DFT results

## near-interface Ge dangling bond with two Si and one Ge back-bonds at SiO₂ on strain-relaxed Si₀.₅Ge₀.₅(001), in the Si₀.₅Ge₀.₅, 0.6 Å away from interface 2
HISS results
remark: one site in one model; one charge is only metastable; the same calculation in HSE06 failed its lab check on Si and SiC
Fermi level position above the Si₀.₅Ge₀.₅ VBM where the stable charge state changes between +1 and 0: -0.26 eV